formula & symmetry & case & method & remark & result \\
\hline
amorphous InGaZnO4 & - & O atom (of a hydroxyl; neighbours In at 2.13 Å (which has 5 O), In at 2.17 Å (6 O); H at 0.985 Å; 0.98 Å from the defect) at an O vacancy holding two H (charge 0; as one H on metal and a hydroxyl; the missing O was bonded to 3 In; nearest metals In at 2.0 Å, In at 2.1 Å, In at 2.3 Å, Zn at 3.0 Å and Zn at 3.2 Å) & r²SCAN & such values missed their lab check; a learned potential made the glass; it may ionize in a larger cell; includes a lasting rearrangement of the glass; the sign means little, as η is near 1 & C_Q(¹⁷O) -4.28 MHz; quadrupolar asymmetry parameter η$_{Q}$ 0.93 \\
O-site vacancy in 5:1 In:Zn amorphous oxide (cation atomic ratio) & - & simulation cell of 174 atoms, sample ID 2 & DD-PBE0 + transition-state theory with r²SCAN prefactors & a learned potential made the glass; not checked against measurements & effective activation energy of defect diffusion, charge state +2, 100 to 400 °C 0.92 eV; log10 of the diffusion prefactor in cm²/s (charge +2, 100 to 400 °C) -2.9 \\
the gas-phase dissociative ionization e⁻ + Cu(hfac)(vtms) → Cu(vtms) + hfac⁺ (rearranged) + 2 e⁻ & - & hfac: hexafluoroacetylacetonato, vtms: vinyltrimethylsilane & r²SCAN-D4//ωB97X-D3(BJ) & not checked against measurements & thermodynamic energy threshold E$_{thr}$ at 0 K 15.44 eV \\
interstitial oxygen in amorphous indium gallium oxide (In:Ga = 1:5) & - & site where the 0 charge state forms a peroxide anion, each O coordinated to two Ga, at 1.97 and 2.01 Å for one O and 1.92 and 2.02 Å for the other & HISS & a learned potential made the glass; not checked against measurements, and a related check on crystals missed; one site in one model & (0/-2) CTL below the CBM 1.77 eV; (0/-2) CTL above the VBM 2.27 eV \\
α-cristobalite SiO2(101) with 4.9 single silanols per nm² & - & ordered monolayer of the aminosilane C12H29NSi (O-H* + R-SiMe2(NMe2) → O-SiMe2R* + HNMe2, R = octyl), 2.45 molecules per nm², 2 per cell & rev-vdW-DF2 & this kind of calculation missed its lab check & d$_{SAM}$ (top uncoated-surface atom to top adsorbate atom, excl. H) 6.8 Å \\
non-crystalline Al$_{2}$O$_{3}$ with 7.2 surface OH groups per square nanometer & - & reaction O-H* + Mo(NtBu)2(NMe2)2 → O-Mo(NtBu)2(NMe2)* + HNMe2 (Mo(NtBu)2(NMe2)2 = bis(tert-butylimido)bis(dimethylamido)molybdenum) at a full inhibitor layer of aniline (bound by aniline + OH* → C6H6N* + H2O; 4.5 per nm²), 1.11 nm² supercell, gas pressure 10 Pa & transition-state theory on r²SCAN+rVV10 & not checked against measurements; a surface atom is drawn up, over an unknown barrier; crowded by its periodic images; from a constrained structure, not a true saddle; one patch of a glass that a learned potential made; the slab has a lower form; with estimated vibrations & base-10 logarithm of the Arrhenius A factor for reaction from the adsorbed precursor state in s⁻¹ at 250 °C 10.2; log k (base 10, k in s⁻¹) for the surface reaction from the adsorbed state at 250 °C -89.4 \\
(0001) plane of graphite & - & one impact of a neutral 48 eV Ar atom, incident along the normal, on a line that passes 0.70 Å from C at the top and 0.72 Å from C at the top, slab at 0 K & PBEsol molecular dynamics & not checked against measurements; one trajectory, not a mean & exit energy of the reflected Ar 8.13 eV; energy ratio E$_{1}$/E$_{0}$ of the scattered Ar projectile 16.9 % \\
ZB GaAs & - & Ir$_{i}$, net magnetization 2 μB (q = +1), 1 μB (q = 0), metastable geometry for q = +1 & HISS & the spin is unsure; such values missed their lab check & Franck–Condon relaxation energy in charge state +1 after a vertical transition from charge state 0 0.35 eV; Huang–Rhys factor S for relaxation in charge state +1 from the geometry of charge state 0 40; effective phonon energy at charge +1, +1/0 configuration coordinate 9 meV; Franck–Condon relaxation energy in charge state 0 after a vertical transition from charge state +1 0.29 eV; Huang–Rhys factor S for relaxation in charge state 0 from the geometry of charge state +1 23; effective phonon energy at charge 0, +1/0 configuration coordinate 12 meV \\
gaseous Ni(C2H4)(CO)2⁻ & - & doublet, anion of: dicarbonyl(ethylene)nickel & ωB97X-D3(BJ) & - & zero-point energy E$_{ZP}$ 1.860 eV \\
clean Si(111)-2×2 with adatoms & - & reaction PH3(g) → PH2* + H* (dissociative adsorption; PH2 goes to the Si rest atom and H to the Si adatom) at an adatom and the nearest rest atom (bare Si and bare Si), 1.54 nm² cell & r²SCAN+rVV10 & not checked against measurements & overall reaction energy, from the separated reactants to the product -2.03 eV \\
substrate-free HfO$_{2}$ film with a thickness of 5 cation layers, cut parallel to the (111) plane of the polar Pca21 crystal & - & polar axis [001], coverage of 3 H$_{2}$O per 45 Å² on each face, with 1 H⁺ per 45 Å² shifted from the positive face to the negative face & r²SCAN+rVV10 & not checked against measurements & interlayer spacing between cation layers 1 and 2 (numbered from the positively polarized surface) 2.949 Å; interlayer spacing between cation layers 2 and 3 (numbered from the positively polarized surface) 2.939 Å; interlayer spacing between cation layers 3 and 4 (numbered from the positively polarized surface) 2.939 Å; interlayer spacing between cation layers 4 and 5 (numbered from the positively polarized surface) 2.932 Å \\
O at the Σ9 symmetric tilt boundary with GB plane (114) and tilt axis [1$\bar{1}$0] in bcc W & - & 1 solute atom per 0.85 nm² & r²SCAN & this method missed its lab check & ΔE$_{seg}$ for the lowest-energy segregation site, bulk W interstitial reference (negative = attractive) -3.14 eV \\
monoclinic (P21/c) Hf0.5Zr0.5O2 with Al on 12.5% of the cation sites and compensating vacancies on 3.12% of the O sites & - & clamped to the polar phase's (111) plane at 0% biaxial strain, in its own lowest orientation, one quasi-random Hf14Zr14Al4O62 cell & HSE06 on r²SCAN+rVV10 geometries & not checked against measurements; the monoclinic phase is strongly distorted & calculated energy gap (counting any defect levels) 5.20 eV \\
borophosphosilicate glass with a 3:2:14 molar ratio of boron to phosphorus to silicon (model composition Si$_{28}$B$_{6}$P$_{4}$O$_{75}$) & - & one CO2 molecule, one cell's bottleneck, ring composition 5 Si, 3 B, 1 P, 9 O, center 1.69 Å from the nearest unperturbed host atom, shortest guest–host distance 2.37 Å (C–O) & transition-state theory on r²SCAN+rVV10 & not checked against measurements; the glass is a bond-switching model; may hold only below about 10^4 Pa; uncertain by an order of magnitude or more; a real film may be far more permeable & base-10 logarithm of the gas permeability of that cell in mol/(m·s·Pa) at 25 °C in the dilute limit -37.6 \\
amorphous Si$_{3}$N$_{4}$ film surface with NH$_{2}$ and NH site densities of 4.3 and 4.3 nm⁻², respectively & - & reaction WF6 → WF5* + F* at a full inhibitor layer of acetic acid (bound by AcOH + NH2* → C2H3O2* + NH3; 4.3 per nm²), 1.16 nm² supercell, gas pressure 10 Pa & transition-state theory on optB88-vdW//r²SCAN+rVV10 & not checked against measurements; its edge-sharing tetrahedra may be unusually reactive; one patch of a glass that a learned potential made; the slab has a lower form; with estimated vibrations & Arrhenius activation energy referenced to the adsorbed state at 400 °C 0.34 eV; log k (base 10, k in s⁻¹) for the surface reaction from the adsorbed state at 400 °C 9.3; lg(k$_{rev}$/s⁻¹), T = 400 °C 7.3; log10 of the forward turnover frequency in s⁻¹ at 400 °C, neglecting the reverse reaction 1.0 \\
4H-SiC & P63mc & Co on Si's site, 4H polytype, charge -2, spin 3/2, on the hexagonal site of Si, about C3v symmetry, nucleus: C with 4 Si at 1.87 to 1.90 Å, 4.77 Å from the atom with the most spin, mean of 9 alike & r²SCAN on HSE06 geometries & in a test radical the isotropic part was over 25% off the all-electron value & isotropic ¹³C hyperfine coupling constant 3.26 MHz; ¹³C anisotropic hyperfine parameter b (A∥ = a + 2b) 0.52 MHz \\
0.5 ML O(3-fold hollow)/Mo(110)-(2×1) & - & Cl atom (in Cl4Ta; bonded to Ta, and to Mo of the surface) of reacted TaCl5 (split into Cl4Ta (on Mo and O) and Cl (on Mo)), at a coverage of 0.89/nm² & r²SCAN+rVV10 & other products may be lower & bond length d(Cl-Ta) 2.46 Å; Cl–Mo bond length to the surface 2.56 Å; height along the surface normal, measured from the adsorbate-free slab's topmost heavy atom 1.5 Å \\
amorphous indium gallium zinc oxide with an atomic ratio of In:Ga:Zn = 2:1:1 & - & O atom (bonded to 2 In and 1 Zn; 2.97 Å from the defect) at interstitial H (charge -1; as a hydroxyl; nearest metals Zn at 2.4 Å, Zn at 2.5 Å, In at 2.6 Å, In at 2.8 Å and In at 3.0 Å) & r²SCAN & not checked against measurements; a learned potential made the glass; metals trap two of the electrons, and in HSE06 such forms are almost never as stable as charge +1; without the cell's charged background, about 0.2 eV higher per unit of positive charge; with the core hole its sign may differ & initial-state O 1s core-level shift (CLS) from the mean O binding energy in the defect-free film -0.43 eV; initial-state O 1s core-level shift (CLS) from the same atom's binding energy in the pristine structure -0.16 eV \\
cubic Cu & Fm$\bar{3}$m, No. 225 & brittle cleavage on a (111) plane containing an interstitial nitrogen layer, 1 N per 4 primitive in-plane unit cells (planar density 4.52 × 10¹⁴ cm⁻²), electrically neutral cell, fracture plane between layers initially 2.06 Å apart & r²SCAN & - & traction at a rigid opening displacement of 0.25 Å 18.0 GPa; traction at a rigid opening displacement of 0.45 Å 21.6 GPa; traction at a rigid opening displacement of 0.49 Å 21.8 GPa; traction at a rigid opening displacement of 0.65 Å 20.7 GPa; traction at a rigid opening displacement of 0.9 Å 17.1 GPa; traction at a rigid opening displacement of 1.4 Å 9.60 GPa \\
intralayer interstitial S_i in unsupported monolayer GaS & - & - & HSE06 & the same atoms are lower as another defect; such values missed their lab check & (-1/-2) CTL above the VBM 3.62 eV; (-1/-2) CTL below the CBM -0.38 eV; ε(-1/-2) − E$_{vac}$ -3.15 eV \\
gaseous GaH2(OH) & - & name: dihydrido(hydroxo)gallium & binary-encounter-Bethe (BEB) theory on Hartree-Fock orbitals with an ωB97M-V threshold & not checked against measurements & electron collisional ionisation rate coefficient in a Maxwellian plasma with kT_e = 2 eV 8.3e-17 m³/s; electron collisional ionisation rate coefficient in a Maxwellian plasma with kT_e = 3 eV 8.2e-16 m³/s; electron collisional ionisation rate coefficient in a Maxwellian plasma with kT_e = 5 eV 6.1e-15 m³/s; electron collisional ionisation rate coefficient in a Maxwellian plasma with kT_e = 10 eV 3.4e-14 m³/s \\
GaN (wurtzite), Zn content 8.33% and Si content 8.33% of cation sites & - & (0001) film, -2% epitaxial strain, one Ga$_{40}$Zn$_{4}$Si$_{4}$N$_{48}$ SQS supercell & LDA & not checked against measurements & ε$_{⊥}$^S (static, E ⊥ c) 9.47; static k value along c at fixed strain 10.84 \\
Y–Pd pair (neutral atoms, isolated) & - & lowest state found, E(AB) − E(A) − E(B) & scalar-relativistic LDA & not checked against measurements & interatomic potential energy U(r) at r = 0.7 Å 878.7 eV; interatomic potential energy U(r) at r = 0.8 Å 525.7 eV; interatomic potential energy U(r) at r = 0.9 Å 311.7 eV; interatomic potential energy U(r) at r = 1 Å 187.0 eV; interatomic potential energy U(r) at r = 1.1 Å 113.7 eV; interatomic potential energy U(r) at r = 1.2 Å 69.34 eV \\
gas-phase reaction Cr(OAc)3 → Cr(OAc)2 + OAc & - & - & a collision-limit estimate on PBE0-D3(BJ) & not checked against measurements & upper-limit estimate of log10(k$_{∞}$ / s⁻¹) at T = 200 °C -15.9; upper-limit estimate of log10(k$_{∞}$ / s⁻¹) at T = 300 °C -9.7; upper-limit estimate of log10(k$_{∞}$ / s⁻¹) at T = 400 °C -5.3 \\
gaseous Cu(NH3) & - & name: amminecopper & binary-encounter-Bethe (BEB) theory on Hartree-Fock orbitals with an ωB97M-V threshold & not checked against measurements; Hartree-Fock's electronic state may differ from DFT's & electron collisional ionisation rate coefficient in a Maxwellian plasma with kT_e = 2 eV 2.1e-15 m³/s; electron collisional ionisation rate coefficient in a Maxwellian plasma with kT_e = 3 eV 7.2e-15 m³/s; electron collisional ionisation rate coefficient in a Maxwellian plasma with kT_e = 5 eV 2.3e-14 m³/s; electron collisional ionisation rate coefficient in a Maxwellian plasma with kT_e = 10 eV 7e-14 m³/s \\
amorphous In-Ga-Zn oxide (In:Ga:Zn = 2:1:3) & - & O atom (bonded to 2 In and 3 Zn; to 2 In and 2 Zn without the defect; 3.07 Å from the defect) at an O vacancy holding two H (charge 0; as two H on metals; the missing O was bonded to 1 In and 2 Zn; nearest metals Zn at 2.2 Å, In at 2.2 Å, Zn at 2.4 Å, In at 2.9 Å and Zn at 3.2 Å) & r²SCAN & such values missed their lab check; a learned potential made the glass; the sign means little, as η is near 1 & C_Q(¹⁷O) -2.01 MHz; quadrupolar asymmetry parameter η$_{Q}$ 0.91 \\
a-HfO$_{2}$/a-In$_{2}$O$_{3}$ interface with a nearby oxygen vacancy & - & 1.0 Å into the amorphous HfO2 from interface 1, total charge +2, reaction: among the atoms of H in the O vacancy + H on a nearby anion, a step that breaks In-H, Hf-H and O-H and forms In-H, Hf-H and O-H & HSE06 + transition-state theory with a kT/h prefactor & one path at one site in one model; a more direct path may be much lower; not checked against measurements & log10(k$_{f}$/s⁻¹) with zero-point energy correction at 125 °C -7.5; log10(k$_{f}$/s⁻¹) with zero-point energy correction at 400 °C 1.1; log10 of the ZPE-corrected reverse rate constant in s⁻¹ at 125 °C -7.4; log10 of the ZPE-corrected reverse rate constant in s⁻¹ at 400 °C 1.1 \\
an adlayer of CH3 on N-terminated ε-TaN(10-11) & - & 1.12 nm² cell & optB88-vdW//rev-vdW-DF2 & not checked against measurements; a forced packing, past saturation & integral adsorption energy per adsorbate at 11.6 nm⁻² (negative if bound) -1.80 eV; integral adsorption energy per adsorbate at 12.5 nm⁻² (negative if bound) -1.57 eV; integral adsorption energy per adsorbate at 13.4 nm⁻² (negative if bound) -1.30 eV \\